Computed values

## BaB5O7F3 (space group Cmc2_1), at 300 kelvin
DFT-r2SCAN results
ω at 50% κ_ph accumulation (100 nm grains): 182 cm^-1
ω at 90% κ_ph accumulation (100 nm grains): 605 cm^-1